DFT-r2SCAN gives OPYZn in R-3m (at a temperature of 300 K) a κL along a of 9.8 W m⁻¹ K⁻¹, a LTC along the b-axis of 9.8 W m⁻¹ K⁻¹ and a lattice thermal conductivity along the c axis of 6.0 W m⁻¹ K⁻¹.

PBEsol with spin–orbit coupling predicts that Au₂Th in P6/mmm has an Eliashberg coupling constant λ of 0.37, a proportion of the total e-ph coupling strength λ carried by the three lowest-lying branches of 43 %, a superconducting critical temperature Tc of 0.00 K, a superconducting critical temperature Tc (anisotropic calculation) of 0.00 K, a phonon-enhanced Sommerfeld coefficient of 5.0 mJ/(K² mol of formula units) and a total DOS at the Fermi level (both spins) of 0.51 per eV per atom.